r2SCAN+rVV10 gives rock salt ZnO with Li on 4.17% of the cation sites and Al on 4.17% of the cation sites (stress-free, one quasi-random Zn44Li2Al2O48 cell) (remark: this method missed its lab check) an energy referenced to the wurtzite polymorph of 131.0 meV per formula unit. PBEsol predicts that B1-phase AlN with Mg occupying 12.5% and W occupying 4.17% of cation sites (zero stress, one Al$_{40}$Mg$_{6}$W$_{2}$N$_{48}$ special quasirandom structure (SQS)) (remark: the same calculation in r2SCAN+rVV10 missed its lab check) has an energy referenced to the wurtzite polymorph of 97.8 meV per formula unit. PBEsol predicts that layered hexagonal (held flat) Al0.75Sc0.25N with P on 4.17% of the anion sites (stress-free, one quasi-random Al36Sc12P2N46 cell) (remark: not checked against measurements) has an energy referenced to the wurtzite polymorph of 147.0 meV per formula unit. HSE06 on r2SCAN+rVV10 geometries predicts that Ca-Sn codoped zincblende GaN with 12.5% and 12.5% of the cations replaced, respectively (zero stress, one Ga$_{36}$Ca$_{6}$Sn$_{6}$N$_{48}$ special quasirandom structure (SQS)) (remark: not checked against measurements) has an energy referenced to the wurtzite polymorph of 19.7 meV per formula unit. LDA predicts that B-La codoped zincblende AlN with 12.5% and 12.5% of the cations replaced, respectively (zero stress, one Al$_{36}$B$_{6}$La$_{6}$N$_{48}$ special quasirandom structure (SQS)) (remark: not checked against measurements) has an energy referenced to the wurtzite polymorph of 29.2 meV per formula unit. r2SCAN+rVV10 predicts that h-BN-like bulk Al$_{0.67}$Sc$_{0.33}$N (layers kept flat) with 8.33% cation-site Si and 8.33% anion-site C substitution (zero stress, one Al$_{28}$Sc$_{16}$Si$_{4}$C$_{4}$N$_{44}$ special quasirandom structure (SQS)) (remark: not checked against measurements) has an energy referenced to the wurtzite polymorph of 141.1 meV per formula unit. LDA predicts that B1-phase AlN with Mg occupying 6.25% and W occupying 2.08% of cation sites (zero stress, one Al$_{44}$Mg$_{3}$WN$_{48}$ special quasirandom structure (SQS)) (remark: the same calculation in r2SCAN+rVV10 missed its lab check) has an energy referenced to the wurtzite polymorph of 139.2 meV per formula unit. r2SCAN gives B1-phase AlN with Mg occupying 25% and Hf occupying 25% of cation sites (zero stress, one Al$_{24}$Mg$_{12}$Hf$_{12}$N$_{48}$ special quasirandom structure (SQS)) (remark: the same calculation in r2SCAN+rVV10 missed its lab check) an energy referenced to the wurtzite polymorph of -59.3 meV per formula unit.